Q: What does LMBJ give for cesium tetrafluoromanganate(II) [I4/mmm, tetragonal] (remark: not the ground state; doubtful)?
A: The effective mass of electrons is 1.81 m_e.

Task: estimate the GLLB-SC result for antimony trisulfide [R3̄c, rhombohedral] (0.5 GPa) (remark: doubtful).
Answer: effective mass of electrons 0.38 m_e

Task: estimate the r²SCAN+D3(BJ) result for ScOI [Pmmn].
Answer: effective mass of electrons 1.38 m_e

Q: What does r²SCAN give for C2H4N2Se2 [P21/c]?
A: The effective mass of electrons is 1.09 m_e.

Q: What does LDA give for WTeO₆ [P3̄, trigonal]?
A: The effective mass of electrons is 0.52 m_e.

Task: estimate the WC result for NaBaAgSnS4 [I-4].
Answer: effective mass of electrons 0.29 m_e

Q: What does GGA-PBEsol give for Tl₃SeO₄F [I4/mcm, tetragonal] (remark: doubtful)?
A: The effective mass of electrons is 0.78 m_e.

Task: estimate the HSE06+D3 result for TiHf2S5Se [Cm] (remark: doubtful).
Answer: effective mass of electrons 0.61 m_e

Task: estimate the r²SCAN result for TiAgLaO₄ [P4/nmm, tetragonal] (6 GPa).
Answer: effective mass of electrons 0.70 m_e

Task: estimate the TASK result for Al₂LuYO₆ [P3̄m1, trigonal] (+2% uniaxial deformation along [11̄00], cell otherwise fixed).
Answer: effective mass of electrons 0.43 m_e

Task: estimate the GGA-PBEsol result for an isolated sheet of As₄S₃Te₃ (-1.5% in-plane biaxial strain).
Answer: effective mass of electrons 0.25 m_e

Task: estimate the LAK result for Li6PSe5Cl [F-43m].
Answer: effective mass of electrons 0.34 m_e

Q: What does r²SCAN give for FePb₂H₆ [Fm3̄m, cubic]?
A: The effective mass of electrons is 0.70 m_e.

Q: What does r²SCAN give for silver phosphate [Pnma, orthorhombic]?
A: The effective mass of electrons is 0.42 m_e.

Q: What does r²SCAN give for AlIn₅P₅Sb [Pmm2, orthorhombic] (-2% uniaxial deformation along [100])?
A: The effective mass of electrons is 0.09 m_e.

Task: estimate the HSE result for LiAlO2 [P63/mmc] (at 4 GPa).
Answer: effective mass of electrons 0.51 m_e